Calculated properties

compound & symmetry & case & functional & remark & quadrupole coupling eQVzz/h of ⁶⁹Ga [MHz] & net spin on the atom (in its Voronoi cell) [electrons] \\
\hline
wurtzite GaN & P63mc & Sc on Ga's site next to a vacancy of N, charge -1, spin 1, about Cs symmetry, nucleus: Ga with 3 N at 1.99 to 2.00 Å, 2.87 Å from the atom with the most spin & DD-PBE0 on HSE06 geometries & the ground state is unsure & 11.1 & 0.268 \\
β-Ga2O3 & C2/m & Rh on Ga's site, charge +2, spin 1, on the Ga site with 6 O at a mean 2.00 Å, about Cs symmetry, nucleus: Ga with 4 O at 1.81 to 1.91 Å, 3.41 Å from the atom with the most spin, mean of 2 alike & DD-PBE0 on HSE06 geometries & - & 28.6 & -0.001 \\